Mg-Cu compound MgCu2 [Fd-3m], 20 GPa; RPBE; lowest optical phonon frequency at Γ (imaginary shown as negative): 115.6 cm⁻¹
TiMoRu2 [P4/mmm], on the lattice of TiNbRu2; GGA-PBEsol; lowest optical phonon frequency at Γ (imaginary shown as negative): 126.0 cm⁻¹
ordered Ge0.75Sn0.25 [P-3m1], +1.6% biaxial strain parallel to (0001); SevenNet-l3i5 (machine-learned potential); lowest optical phonon frequency at Γ (imaginary shown as negative): 34.52 cm⁻¹
half-Heusler MgNiBi [F-43m], 2 GPa; DFT-LDA; lowest optical phonon frequency at Γ (imaginary shown as negative): 168.9 cm⁻¹
KTlTe [Pnma]; GGA-PBEsol; lowest optical phonon frequency at Γ (imaginary shown as negative): 13.21 cm⁻¹
indium gallium aluminum phosphide InGaAlP3 [P3m1]; PET-OMat-S (machine-learned potential); lowest optical phonon frequency at Γ (imaginary shown as negative): 58.14 cm⁻¹
aluminum nitride AlN, -0.8% biaxial strain parallel to (0001); PBEsol+D3(BJ); lowest optical phonon frequency at Γ (imaginary shown as negative): 230.6 cm⁻¹
hexagonal close-packed Ti, ε_biax = +1.5% in the (0001) plane, all other strains zero; MEAM (force field); lowest optical phonon frequency at Γ (imaginary shown as negative): 169.9 cm⁻¹
ordered W0.5Mo0.5SSe, 2D slab; PET-OMat-S (machine-learned potential); lowest optical phonon frequency at Γ (imaginary shown as negative): 112.9 cm⁻¹
cesium sodium magnesium selenide CsNaMgSe2 [P-4m2]; GGA-PBEsol; lowest optical phonon frequency at Γ (imaginary shown as negative): -48.75 cm⁻¹; mean electronic dielectric constant ε∞: 4.783; orientationally averaged refractive index in the long-wavelength limit: 2.187
WC-type MoN [P-6m2]; BLYP; lowest optical phonon frequency at Γ (imaginary shown as negative): 429.8 cm⁻¹
CuAu-ordered GaAs0.5Sb0.5, ε_biax = +2.4% in the (001) plane, all other strains zero; GGA-PBEsol; lowest optical phonon frequency at Γ (imaginary shown as negative): 63.09 cm⁻¹
Ruddlesden-Popper Sr2SnO4 [I4/mmm]; rigid-ion Morse (force field); lowest optical phonon frequency at Γ (imaginary shown as negative): 88.53 cm⁻¹
lead zirconium niobium oxide Pb3ZrNb2O9 [Cmmm]; SevenNet-0 (machine-learned potential); lowest optical phonon frequency at Γ (imaginary shown as negative): -95.64 cm⁻¹
O3-NaCoO2, 20 GPa; GGA-PBE; lowest optical phonon frequency at Γ (imaginary shown as negative): 252.7 cm⁻¹
sodium lanthanum titanium oxide NaLaTi2O6 [P4/mmm]; MACE-MPA-0 (machine-learned potential); lowest optical phonon frequency at Γ (imaginary shown as negative): -40.28 cm⁻¹